DFT results

r2SCAN gives La2ScGa2 intermetallic (C2/m, No. 12) a net magnetization of 0.08 μ_B/atom. r2SCAN gives Fe2IrGa (P4/mmm) a net magnetization of 1.52 μ_B/atom. r2SCAN+rVV10 predicts that RbV5Te8 (C2/m) has a net magnetization of 0.72 μ_B/atom. r2SCAN predicts that CaY3Ga2 intermetallic (Pmc21, No. 26) has a net magnetization of 0.00 μ_B/atom. r2SCAN gives V5Mo2Cr2 intermetallic (P-1, No. 2) a net magnetization of 0.00 μ_B/atom. r2SCAN predicts that Na3RuO4 (C2/m) has a net magnetization of 0.00 μ_B/atom. r2SCAN+rVV10 predicts that the potassium thallium uranium bromide KTl2UBr8 (P2/m, No. 10) has a net magnetization of 0.00 μ_B/atom. r2SCAN predicts that the manganese niobium silicide Mn2NbSi (Fm-3m, No. 225) has a net magnetization of 1.30 μ_B/atom.